Crystal  Case  Method  Remark  Result
amorphous 1:3:2 indium-gallium-zinc oxide  Ga atom (neighbours O at 1.82, 1.84, 1.84 and 1.86 Å; nearest metal Zn at 2.99 Å; 4.49 Å from the defect) at an O vacancy (charge +1; the missing O was bonded to 2 Ga and 2 Zn; nearest metals Zn at 1.6 Å, Ga at 1.8 Å, Ga at 2.3 Å, Zn at 2.4 Å and Ga at 3.4 Å)  LAK on r2SCAN geometries  not checked against measurements; a learned potential made the glass; the isotropic part lacks core polarization; this form is never the stable one in HSE06  isotropic ⁶⁹Ga hyperfine coupling 43.5 MHz; principal ⁶⁹Ga hyperfine value (smallest in size) 41.2 MHz; principal ⁶⁹Ga hyperfine value (middle in size) 41.4 MHz; principal ⁶⁹Ga hyperfine value (largest in size) 47.9 MHz
amorphous Ga-Zn oxide (Ga:Zn = 1:1)  Ga atom (neighbours O at 1.83, 1.84, 1.86 and 1.91 Å; nearest metal Zn at 3.05 Å; 2.6 Å from the defect) at interstitial H (charge 0; as H on metal; nearest metals Zn at 1.8 Å, Ga at 2.6 Å, Ga at 2.7 Å, Ga at 2.8 Å and Ga at 2.9 Å)  r2SCAN meta-GGA  a learned potential made the glass; this method's Ga and In couplings were 30 to 70% too small in two measured radicals; the isotropic part lacks core polarization; this form is never the stable one in HSE06  isotropic ⁶⁹Ga hyperfine coupling -33.2 MHz; principal ⁶⁹Ga hyperfine value (smallest in size) -32.0 MHz; principal ⁶⁹Ga hyperfine value (middle in size) -33.3 MHz; principal ⁶⁹Ga hyperfine value (largest in size) -34.3 MHz
amorphous InGaO_x (In/Ga = 1/5)  Ga atom (neighbours O at 1.81, 1.86, 1.86 and 1.90 Å; H at 2.18 Å; nearest metal Ga at 2.93 Å; 2.18 Å from the defect) at interstitial H (charge 0; as H on metal; nearest metals Ga at 2.2 Å, In at 2.8 Å, Ga at 2.8 Å, Ga at 3.0 Å and Ga at 3.1 Å)  LAK on r2SCAN geometries  a learned potential made the glass; the structure isn't a minimum in HSE06; the isotropic part lacks core polarization; this form is never the stable one in HSE06  isotropic ⁶⁹Ga hyperfine coupling -147 MHz; principal ⁶⁹Ga hyperfine value (smallest in size) -138 MHz; principal ⁶⁹Ga hyperfine value (middle in size) -150 MHz; principal ⁶⁹Ga hyperfine value (largest in size) -154 MHz
amorphous Ga2O3  Ga atom (neighbours O at 1.78, 1.80, 1.84 and 1.88 Å; nearest metal Ga at 3.01 Å; 2.28 Å from the defect) at an O vacancy (charge +1; the missing O was bonded to 3 Ga; nearest metals Ga at 1.5 Å, Ga at 1.8 Å, Ga at 2.3 Å, Ga at 3.2 Å and Ga at 3.3 Å)  HSE06 on r2SCAN geometries  not checked against measurements; a learned potential made the glass; this method's Ga and In couplings were 30 to 70% too small in two measured radicals; the isotropic part lacks core polarization; this form is never the stable one in HSE06  isotropic ⁶⁹Ga hyperfine coupling -33.0 MHz; principal ⁶⁹Ga hyperfine value (smallest in size) -32.0 MHz; principal ⁶⁹Ga hyperfine value (middle in size) -33.2 MHz; principal ⁶⁹Ga hyperfine value (largest in size) -33.7 MHz
amorphous InGaO_x (In/Ga = 1/2)  Ga atom (neighbours O at 1.80, 1.90, 1.96 and 2.24 Å; nearest metal Ga at 2.68 Å; 1.64 Å from the defect) with the most spin in its sphere at an O vacancy (charge +1; the missing O was bonded to 3 Ga; nearest metals Ga at 1.6 Å, Ga at 1.9 Å, Ga at 2.2 Å, In at 3.2 Å and Ga at 3.7 Å)  HSE06 on r2SCAN geometries  not checked against measurements; a learned potential made the glass; this method's Ga and In couplings were 30 to 70% too small in two measured radicals; the isotropic part lacks core polarization; this form is never the stable one in HSE06  isotropic ⁶⁹Ga hyperfine coupling 1526 MHz; principal ⁶⁹Ga hyperfine value (smallest in size) 1466 MHz; principal ⁶⁹Ga hyperfine value (middle in size) 1467 MHz; principal ⁶⁹Ga hyperfine value (largest in size) 1645 MHz
amorphous Ga-Zn oxide (Ga:Zn = 2:1)  Ga atom (neighbours O at 1.89, 1.89, 1.99, 2.04 and 2.06 Å; nearest metal Ga at 2.82 Å; 2.1 Å from the defect) at an O vacancy holding one H (charge 0; as H on metal; the missing O was bonded to 2 Ga and 2 Zn; nearest metals Ga at 1.9 Å, Zn at 2.1 Å, Ga at 2.1 Å, Zn at 3.2 Å and Ga at 3.2 Å)  LAK on r2SCAN geometries  not checked against measurements; a learned potential made the glass; the isotropic part lacks core polarization; this form is never the stable one in HSE06  isotropic ⁶⁹Ga hyperfine coupling 51.1 MHz; principal ⁶⁹Ga hyperfine value (smallest in size) 46.6 MHz; principal ⁶⁹Ga hyperfine value (middle in size) 47.2 MHz; principal ⁶⁹Ga hyperfine value (largest in size) 59.6 MHz
glassy InGaZnO4  Ga atom (neighbours O at 1.79, 1.87 and 1.87 Å; nearest metal Zn at 2.76 Å; 1.72 Å from the defect) with the most spin in its sphere at an O vacancy (charge +1; the missing O was bonded to 2 Ga and 1 Zn; nearest metals Ga at 1.7 Å, Zn at 1.9 Å, In at 2.8 Å, Ga at 2.8 Å and In at 3.4 Å)  r2SCAN meta-GGA  not checked against measurements; a learned potential made the glass; this method's Ga and In couplings were 30 to 70% too small in two measured radicals; the isotropic part lacks core polarization; this form is never the stable one in HSE06  isotropic ⁶⁹Ga hyperfine coupling 1423 MHz; principal ⁶⁹Ga hyperfine value (smallest in size) 1350 MHz; principal ⁶⁹Ga hyperfine value (middle in size) 1352 MHz; principal ⁶⁹Ga hyperfine value (largest in size) 1566 MHz
amorphous 5:1:6 indium-gallium-zinc oxide  Ga atom (neighbours O at 1.82, 1.84 and 1.95 Å; nearest metal Zn at 2.69 Å; 2.47 Å from the defect) with the most spin in its sphere at an O vacancy holding one H (charge 0; as H on metal; the missing O was bonded to 3 In and 1 Ga; nearest metals In at 2.2 Å, Ga at 2.5 Å, In at 2.7 Å, In at 2.9 Å and Zn at 3.4 Å)  r2SCAN meta-GGA  not checked against measurements; a learned potential made the glass; it may ionize in a larger cell; this method's Ga and In couplings were 30 to 70% too small in two measured radicals; the isotropic part lacks core polarization; this form is never the stable one in HSE06  isotropic ⁶⁹Ga hyperfine coupling 1196 MHz; principal ⁶⁹Ga hyperfine value (smallest in size) 1141 MHz; principal ⁶⁹Ga hyperfine value (middle in size) 1146 MHz; principal ⁶⁹Ga hyperfine value (largest in size) 1302 MHz
amorphous GaZnO_x (Ga/Zn = 1/2)  Ga atom (neighbours O at 1.82, 1.83, 1.87 and 1.91 Å; nearest metal Zn at 3.02 Å; 5.03 Å from the defect) at an O vacancy (charge +1; the missing O was bonded to 1 Ga and 2 Zn; nearest metals Ga at 1.7 Å, Zn at 1.9 Å, Zn at 2.3 Å, Ga at 3.0 Å and Ga at 3.5 Å)  r2SCAN meta-GGA  not checked against measurements; a learned potential made the glass; this method's Ga and In couplings were 30 to 70% too small in two measured radicals; the isotropic part lacks core polarization; this form is never the stable one in HSE06  isotropic ⁶⁹Ga hyperfine coupling 42.9 MHz; principal ⁶⁹Ga hyperfine value (smallest in size) 41.2 MHz; principal ⁶⁹Ga hyperfine value (middle in size) 41.3 MHz; principal ⁶⁹Ga hyperfine value (largest in size) 46.2 MHz
amorphous In-Ga-Zn oxide (In:Ga:Zn = 3:2:1)  Ga atom (neighbours O at 1.88, 1.88 and 1.92 Å; H at 1.66 Å; nearest metal In at 2.96 Å; 1.66 Å from the defect) at an O vacancy holding one H (charge 0; as H on metal; the missing O was bonded to 2 In, 1 Ga and 1 Zn; nearest metals Ga at 1.9 Å, In at 2.4 Å, Zn at 2.5 Å, In at 2.6 Å and In at 3.6 Å)  LAK on r2SCAN geometries  not checked against measurements; a learned potential made the glass; it may ionize in a larger cell; the isotropic part lacks core polarization; this form is never the stable one in HSE06  isotropic ⁶⁹Ga hyperfine coupling -112 MHz; principal ⁶⁹Ga hyperfine value (smallest in size) -73.0 MHz; principal ⁶⁹Ga hyperfine value (middle in size) -129 MHz; principal ⁶⁹Ga hyperfine value (largest in size) -134 MHz
amorphous In-Ga oxide (In:Ga = 2:1)  Ga atom (neighbours O at 1.84, 1.85, 1.90 and 2.00 Å; nearest metal In at 3.03 Å; 1.97 Å from the defect) at an O vacancy (charge +1; the missing O was bonded to 1 In and 2 Ga; nearest metals Ga at 2.0 Å, In at 2.1 Å, Ga at 2.6 Å, Ga at 2.9 Å and In at 3.6 Å)  LAK on r2SCAN geometries  not checked against measurements; a learned potential made the glass; the structure isn't a minimum in HSE06; it may ionize in a larger cell; the isotropic part lacks core polarization; this form is never the stable one in HSE06  isotropic ⁶⁹Ga hyperfine coupling 555 MHz; principal ⁶⁹Ga hyperfine value (smallest in size) 532 MHz; principal ⁶⁹Ga hyperfine value (middle in size) 536 MHz; principal ⁶⁹Ga hyperfine value (largest in size) 598 MHz
amorphous In-Ga-Zn oxide (In:Ga:Zn = 3:1:2)  Ga atom (neighbours O at 1.85, 1.94, 1.97, 1.99 and 2.04 Å; nearest metal Ga at 2.84 Å; 4.25 Å from the defect) at an O vacancy holding one H (charge 0; as H on metal; the missing O was bonded to 3 In and 1 Ga; nearest metals Zn at 1.7 Å, Ga at 1.8 Å, In at 2.5 Å, Zn at 2.9 Å and Zn at 3.5 Å)  HSE06 on r2SCAN geometries  not checked against measurements; a learned potential made the glass; this method's Ga and In couplings were 30 to 70% too small in two measured radicals; the isotropic part lacks core polarization; this form is never the stable one in HSE06  isotropic ⁶⁹Ga hyperfine coupling 45.7 MHz; principal ⁶⁹Ga hyperfine value (smallest in size) 43.9 MHz; principal ⁶⁹Ga hyperfine value (middle in size) 44.3 MHz; principal ⁶⁹Ga hyperfine value (largest in size) 49.0 MHz
amorphous 4:1:1 indium-gallium-zinc oxide  Ga atom (neighbours O at 1.89, 1.91, 1.93 and 2.05 Å; nearest metal Ga at 2.86 Å; 1.9 Å from the defect) with the most spin in its sphere at an O vacancy holding one H (charge 0; as H on metal; the missing O was bonded to 3 In and 1 Zn; nearest metals In at 1.9 Å, Ga at 1.9 Å, In at 2.5 Å, In at 3.0 Å and Zn at 3.0 Å)  LAK on r2SCAN geometries  not checked against measurements; a learned potential made the glass; the structure isn't a minimum in HSE06; it may ionize in a larger cell; the isotropic part lacks core polarization; this form is never the stable one in HSE06  isotropic ⁶⁹Ga hyperfine coupling 1178 MHz; principal ⁶⁹Ga hyperfine value (smallest in size) 1120 MHz; principal ⁶⁹Ga hyperfine value (middle in size) 1120 MHz; principal ⁶⁹Ga hyperfine value (largest in size) 1292 MHz
amorphous GaZnO_x (Ga/Zn = 1/5)  Ga atom (neighbours O at 1.82, 1.83, 1.88 and 1.91 Å; nearest metal Zn at 2.75 Å; 4.31 Å from the defect) at an O vacancy holding one H (charge 0; as H on metal; the missing O was bonded to 2 Ga and 1 Zn; nearest metals Ga at 1.9 Å, Ga at 2.0 Å, Ga at 2.5 Å, Zn at 2.5 Å and Zn at 3.1 Å)  HSE06 on r2SCAN geometries  not checked against measurements; a learned potential made the glass; this method's Ga and In couplings were 30 to 70% too small in two measured radicals; the isotropic part lacks core polarization; this form is never the stable one in HSE06  isotropic ⁶⁹Ga hyperfine coupling -29.4 MHz; principal ⁶⁹Ga hyperfine value (smallest in size) -29.1 MHz; principal ⁶⁹Ga hyperfine value (middle in size) -29.4 MHz; principal ⁶⁹Ga hyperfine value (largest in size) -29.6 MHz
amorphous 1:3:6 indium-gallium-zinc oxide  Ga atom (neighbours O at 1.83, 1.83 and 1.85 Å; H at 1.69 Å; nearest metal Zn at 3.02 Å; 1.69 Å from the defect) at an O vacancy holding one H (charge 0; as H on metal; the missing O was bonded to 1 Ga and 3 Zn; nearest metals Zn at 1.8 Å, Ga at 1.9 Å, Zn at 2.2 Å, Zn at 2.7 Å and Zn at 3.5 Å)  LAK on r2SCAN geometries  not checked against measurements; a learned potential made the glass; it may ionize in a larger cell; the isotropic part lacks core polarization; this form is never the stable one in HSE06  isotropic ⁶⁹Ga hyperfine coupling 270 MHz; principal ⁶⁹Ga hyperfine value (smallest in size) 252 MHz; principal ⁶⁹Ga hyperfine value (middle in size) 253 MHz; principal ⁶⁹Ga hyperfine value (largest in size) 304 MHz
amorphous In-Ga-Zn oxide (In:Ga:Zn = 2:1:1)  Ga atom (neighbours O at 1.84, 1.88, 1.93 and 1.95 Å; nearest metal In at 2.97 Å; 1.8 Å from the defect) at an O vacancy (charge +1; the missing O was bonded to 1 In, 2 Ga and 1 Zn; nearest metals Ga at 1.8 Å, Ga at 1.9 Å, In at 2.2 Å, Zn at 2.2 Å and In at 3.7 Å)  LAK on r2SCAN geometries  not checked against measurements; a learned potential made the glass; the isotropic part lacks core polarization; this form is never the stable one in HSE06  isotropic ⁶⁹Ga hyperfine coupling 286 MHz; principal ⁶⁹Ga hyperfine value (smallest in size) 261 MHz; principal ⁶⁹Ga hyperfine value (middle in size) 263 MHz; principal ⁶⁹Ga hyperfine value (largest in size) 333 MHz
amorphous 3:1:1 indium-gallium-zinc oxide  Ga atom (neighbours O at 1.79, 1.81 and 1.82 Å; nearest metal Zn at 2.89 Å; 1.99 Å from the defect) at an O vacancy (charge +1; the missing O was bonded to 2 In and 1 Ga; nearest metals In at 1.7 Å, Ga at 2.0 Å, In at 2.3 Å, In at 3.0 Å and In at 3.4 Å)  r2SCAN meta-GGA  not checked against measurements; a learned potential made the glass; it may ionize in a larger cell; this method's Ga and In couplings were 30 to 70% too small in two measured radicals; the isotropic part lacks core polarization; this form is never the stable one in HSE06  isotropic ⁶⁹Ga hyperfine coupling 457 MHz; principal ⁶⁹Ga hyperfine value (smallest in size) 420 MHz; principal ⁶⁹Ga hyperfine value (middle in size) 423 MHz; principal ⁶⁹Ga hyperfine value (largest in size) 529 MHz
amorphous InGaO_x (In/Ga = 1/1)  Ga atom (neighbours O at 1.83, 1.94, 2.04 and 2.10 Å; nearest metal Ga at 2.71 Å; 1.73 Å from the defect) with the most spin in its sphere at an O vacancy (charge +1; the missing O was bonded to 1 In and 2 Ga; nearest metals Ga at 1.7 Å, Ga at 1.7 Å, In at 2.6 Å, In at 3.6 Å and In at 3.9 Å)  HSE06 on r2SCAN geometries  not checked against measurements; a learned potential made the glass; this method's Ga and In couplings were 30 to 70% too small in two measured radicals; the isotropic part lacks core polarization; this form is never the stable one in HSE06  isotropic ⁶⁹Ga hyperfine coupling 1399 MHz; principal ⁶⁹Ga hyperfine value (smallest in size) 1340 MHz; principal ⁶⁹Ga hyperfine value (middle in size) 1342 MHz; principal ⁶⁹Ga hyperfine value (largest in size) 1516 MHz
amorphous In-Ga-Zn oxide (In:Ga:Zn = 1:4:1)  Ga atom (neighbours O at 1.90, 1.90, 1.94, 1.95 and 1.95 Å; nearest metal Ga at 2.89 Å; 4.53 Å from the defect) at an O vacancy (charge +1; the missing O was bonded to 1 In, 2 Ga and 1 Zn; nearest metals Ga at 1.7 Å, Zn at 2.0 Å, Ga at 2.3 Å, In at 2.4 Å and Ga at 3.5 Å)  LAK on r2SCAN geometries  not checked against measurements; a learned potential made the glass; the isotropic part lacks core polarization; this form is never the stable one in HSE06  isotropic ⁶⁹Ga hyperfine coupling 56.1 MHz; principal ⁶⁹Ga hyperfine value (smallest in size) 53.4 MHz; principal ⁶⁹Ga hyperfine value (middle in size) 53.6 MHz; principal ⁶⁹Ga hyperfine value (largest in size) 61.3 MHz
amorphous 4:2:3 indium-gallium-zinc oxide  Ga atom (neighbours O at 1.81, 1.82, 1.85 and 1.89 Å; nearest metal Ga at 2.99 Å; 2.25 Å from the defect) at interstitial H (charge 0; as H on metal; nearest metals In at 2.0 Å, In at 2.2 Å, Ga at 2.3 Å, In at 2.5 Å and In at 3.3 Å)  LAK on r2SCAN geometries  a learned potential made the glass; the isotropic part lacks core polarization; this form is never the stable one in HSE06  isotropic ⁶⁹Ga hyperfine coupling -42.7 MHz; principal ⁶⁹Ga hyperfine value (smallest in size) -40.4 MHz; principal ⁶⁹Ga hyperfine value (middle in size) -42.4 MHz; principal ⁶⁹Ga hyperfine value (largest in size) -45.3 MHz
amorphous GaZnO_x (Ga/Zn = 5/1)  Ga atom (neighbours O at 1.86, 1.86, 1.88 and 1.89 Å; nearest metal Ga at 2.94 Å; 4.07 Å from the defect) at an O vacancy holding two H (charge +1; as one H on metal and a hydroxyl; the missing O was bonded to 3 Ga; nearest metals Ga at 1.8 Å, Ga at 1.9 Å, Ga at 2.3 Å, Zn at 2.8 Å and Ga at 3.0 Å)  HSE06 on r2SCAN geometries  not checked against measurements; a learned potential made the glass; this method's Ga and In couplings were 30 to 70% too small in two measured radicals; the isotropic part lacks core polarization; this form is never the stable one in HSE06  isotropic ⁶⁹Ga hyperfine coupling 35.2 MHz; principal ⁶⁹Ga hyperfine value (smallest in size) 33.8 MHz; principal ⁶⁹Ga hyperfine value (middle in size) 34.3 MHz; principal ⁶⁹Ga hyperfine value (largest in size) 37.3 MHz
amorphous 1:2:1 indium-gallium-zinc oxide  metal with the most spin at an O vacancy holding one H (charge 0; with one electron trapped on metals)  LAK on r2SCAN geometries  not checked against measurements; a learned potential made the glass; the isotropic part lacks core polarization; such forms are almost never the stable ones; some sites may ionize in a larger cell  isotropic ⁶⁹Ga hyperfine coupling (highest of 5 sites where that is Ga) 2714 MHz; scatter (1σ) of the isotropic ⁶⁹Ga hyperfine coupling (over 5 sites where that is Ga) 629 MHz
amorphous 2:1:3 indium-gallium-zinc oxide  Ga atom (neighbours O at 1.81, 1.84 and 1.86 Å; nearest metal Zn at 2.88 Å; 1.84 Å from the defect) with the most spin in its sphere at an O vacancy (charge +1; the missing O was bonded to 1 Ga and 3 Zn; nearest metals Ga at 1.8 Å, Zn at 1.9 Å, Zn at 2.4 Å, Zn at 2.4 Å and Zn at 3.3 Å)  r2SCAN meta-GGA  not checked against measurements; a learned potential made the glass; it may ionize in a larger cell; this method's Ga and In couplings were 30 to 70% too small in two measured radicals; the isotropic part lacks core polarization; this form is never the stable one in HSE06  isotropic ⁶⁹Ga hyperfine coupling 892 MHz; principal ⁶⁹Ga hyperfine value (smallest in size) 840 MHz; principal ⁶⁹Ga hyperfine value (middle in size) 844 MHz; principal ⁶⁹Ga hyperfine value (largest in size) 991 MHz